compound  space group  system  functional  remark  γ_surf [J m-2]  measured
PtBi2Se  R-3m, rhombohedral  (11-20) slab, film thickness 7.9 Å  GGA-PBEsol  -  0.6  -
Sr2MgS3  P-3m1  (10-10) surface, 7.0 Å film  r²SCAN  -  0.8  -
Hf2ZrCN2  Immm  (010) surface, 11.4 Å film  r²SCAN  -  1.7  -
Zr2Ge  I4/mmm, tetragonal  (100) slab, film thickness 5.8 Å  GGA-PBEsol  -  2.0  -
Ag4Al3  C2/m  (110) surface, 8.3 Å film  OFR2  doubtful: it includes the strain energy of another functional's geometry  1.0  -
CaYIr  F-43m, cubic  (110) slab, film thickness 16.6 Å  GGA-PBEsol  -  1.0  -
MgTiIrAl  F-43m, cubic  (110) slab, film thickness 8.8 Å  HSE12  doubtful: it includes the strain energy of another functional's geometry  2.1  -
La2PdNiSb2  P-6m2, hexagonal  (11-20) slab, film thickness 9.0 Å  GGA-PBEsol  -  1.1  -
LaNiGa  P63/mmc, hexagonal  (11-20) slab, film thickness 8.5 Å  GGA-PBEsol  -  1.3  -
NbV5  P-3m1, trigonal  (10-10) slab, film thickness 7.4 Å  PET-OMat-S (machine-learned potential)  -  2.4  -
Cd3O2Cl2  P21/c, monoclinic  (001) slab, film thickness 6.0 Å  PET-MAD-S 1.6 (machine-learned potential)  -  0.6  -
ZrCu2Sn  P63/mmc, hexagonal  (10-10) slab, film thickness 7.4 Å  HSE12s  doubtful: it includes the strain energy of another functional's geometry  1.7  -
Cs2TlSb  Imm2, orthorhombic  (100) slab, film thickness 13.8 Å  PET-MAD-S 1.6 (machine-learned potential)  -  0.3  -
MgHg2Se3  Imm2, orthorhombic  (100) slab, film thickness 4.3 Å  GGA-PBEsol  -  0.2  -
MoSi3C4  Cm, monoclinic  (010) slab, film thickness 4.6 Å  HSE  doubtful: it includes the strain energy of another functional's geometry  2.1  -
K2S3  Cmc21  (100) surface, 14.3 Å film  r²SCAN  -  0.3  -
brookite TiO2  Pbca  (010) surface, 9.2 Å film  Buckingham (force field)  -  2.2  TiO2 (brookite, Pbca): mean surface energy 1 J/m² (calorimetry)
TaMoN  R3m, rhombohedral  (11-20) slab, film thickness 5.9 Å  BEEF-vdW  doubtful: it includes the strain energy of another functional's geometry  2.6  -
InAsF6  R-3  (11-20) surface, 3.8 Å film  MACE-MPA-0 (machine-learned potential)  doubtful  0.1  -
VCoAs  Pnma, orthorhombic  (001) slab, film thickness 6.8 Å  LDA  doubtful: it includes the strain energy of another functional's geometry  2.5  -
Sc4GeO8  C2/m  (100) surface, 10.1 Å film  HISS  doubtful: it includes the strain energy of another functional's geometry  1.3  -
Sc2SnN  R-3m  (11-20) surface, 9.8 Å film  r²SCAN  -  1.5  -
LuCuAl  P-62m  (10-10) surface, 6.0 Å film  PET-MAD-S 1.6 (machine-learned potential)  -  1.7  -
Ti2Cu3Si  P63/mmc, hexagonal  (10-10) slab, film thickness 8.4 Å  GGA-PBEsol  -  2.1  -
NaO  Immm  (010) surface, 9.7 Å film  GGA-PBEsol  -  0.5  -
Nb4NiInC2  P-6m2, hexagonal  (11-20) slab, film thickness 6.2 Å  HSE  doubtful: it includes the strain energy of another functional's geometry  2.4  -
Sr3Al2Sn2  Immm  (100) surface, 11.1 Å film  HSE  doubtful: it includes the strain energy of another functional's geometry  0.9  -
Y3Au2Ge4  C2/m  (001) surface, 16.0 Å film  PET-MAD-S 1.6 (machine-learned potential)  -  0.9  -
α′-Ag3In  Pm-3m  (311) surface, 6.2 Å film  WC  doubtful: it includes the strain energy of another functional's geometry  1.2  -
BaCaLa  P4/nmm  (100) surface, 3.9 Å film  PET-OMat-S (machine-learned potential)  doubtful: a label or description may not fit the structure that was computed  0.4  -
Sc2TiZn3  P4/mmm, tetragonal  (110) slab, film thickness 13.7 Å  PET-MAD-S 1.6 (machine-learned potential)  -  1.6  -
Li2CeN2  P-3m1, trigonal  (10-11) slab, film thickness 5.4 Å  r²SCAN  -  0.8  -